DFT results

According to PBE+D3(BJ), a free-standing 2D crystal of ReWS₄ (Pm) (thickness 1 layer) has a mean distance to the closest neighbouring atom of 2.393 Å, a separation of the outermost nuclei along the surface normal of 3.307 Å, a unit-cell parameter a of 3.111 Å and a b of 5.488 Å.

At the DFT (PBEsol) level, ordered Sc₀.₂₅In₀.₂₅Al₀.₅N(1 1 0) surface (Imma) (4.3-Å-thick slab) shows a mean distance to the closest neighbouring atom of 2.064 Å, a vertical distance between the film's topmost and bottommost nuclei of 2.383 Å and a shortest interatomic distance of 2.000 Å.

At the r2SCAN meta-GGA level, CaLaAlO₄(1 0 0) surface (I4mm) (3.7-Å-thick slab) shows a mean distance to the closest neighbouring atom of 2.029 Å, a vertical distance between the film's topmost and bottommost nuclei of 2.529 Å and a shortest interatomic distance of 1.861 Å.

According to DFT (PBEsol), the (111) surface of Co3Fe (Pm-3m) (8.0 Å film) has a mean distance to the closest neighbouring atom of 2.424 Å, a vertical distance between the film's topmost and bottommost nuclei of 6.069 Å and a shortest interatomic distance of 2.415 Å.

According to PBE+D3(BJ), a free-standing 2D crystal of Zn₂PI (R3m) (2-layer-thick film) has a mean distance to the closest neighbouring atom of 2.406 Å, a separation of the outermost nuclei along the surface normal of 10.93 Å and an average layer spacing d_avg of 7.113 Å.

At the DFT (PBE) level, GeSiCSn(11-20) surface (P3m1) (3.8-Å-thick slab) shows a mean distance to the closest neighbouring atom of 2.008 Å, a vertical distance between the film's topmost and bottommost nuclei of 2.949 Å and a shortest interatomic distance of 1.780 Å.

At the r2SCAN meta-GGA level, the (110) surface of NbN (I41md) (5.1 Å film) shows a mean distance to the closest neighbouring atom of 2.115 Å, a vertical distance between the film's topmost and bottommost nuclei of 4.015 Å and a shortest interatomic distance of 2.092 Å.

At the PBE+D3(BJ) level, a free-standing 2D crystal of ordered InSe₀.₅S₀.₅ (P-3m1) (2-layer-thick film) shows a mean distance to the closest neighbouring atom of 2.596 Å, a separation of the outermost nuclei along the surface normal of 13.44 Å and an average layer spacing d_avg of 8.069 Å.

According to DFT-LDA, the (100) surface of PbSiO4 (Pmn21) (7.5 Å film) has a mean distance to the closest neighbouring atom of 1.858 Å, a vertical distance between the film's topmost and bottommost nuclei of 6.788 Å and a shortest interatomic distance of 1.614 Å.

At the DFT (PBE) level, hexagonal PtPb(10-10) surface (7.6-Å-thick slab) shows a mean distance to the closest neighbouring atom of 2.789 Å, a vertical distance between the film's topmost and bottommost nuclei of 6.061 Å and a shortest interatomic distance of 2.720 Å.

At the DFT (PBEsol) level, the (100) surface of LiCoPO4 (I-4) (9.5 Å film) shows a mean distance to the closest neighbouring atom of 1.646 Å, a vertical distance between the film's topmost and bottommost nuclei of 8.861 Å and a shortest interatomic distance of 1.534 Å.

According to DFT (PBE), CoCuGe₂(1 0 0) surface (Pmn2₁) (5.3-Å-thick slab) has a mean distance to the closest neighbouring atom of 2.338 Å, a vertical distance between the film's topmost and bottommost nuclei of 3.572 Å and a shortest interatomic distance of 2.287 Å.

At the DFT (PBEsol) level, a (110) thin film of CoAl (about 10 Å thick, with hafnium in place of the outermost aluminum) shows a mean distance to the closest neighbouring atom of 2.432 Å, a separation of the outermost nuclei along the surface normal of 8.662 Å and a first-neighbor distance from a substitutional site to the film's host atoms of 2.486 Å.

At the DFT (PBEsol) level, the (110) surface of MnFePdNi (P4mm) (7.6 Å film) shows a mean distance to the closest neighbouring atom of 2.458 Å, a vertical distance between the film's topmost and bottommost nuclei of 6.101 Å and a shortest interatomic distance of 2.375 Å.

According to DFT (PBEsol), Zr₂CS MAX phase(11-20) surface (5.1-Å-thick slab) has a mean distance to the closest neighbouring atom of 2.316 Å, a vertical distance between the film's topmost and bottommost nuclei of 3.812 Å and a shortest interatomic distance of 2.189 Å.

According to DFT (PBE), the (001) surface of NaBiO2 (C2/c) (4.8 Å film) has a mean distance to the closest neighbouring atom of 2.148 Å, a vertical distance between the film's topmost and bottommost nuclei of 2.562 Å and a shortest interatomic distance of 2.042 Å.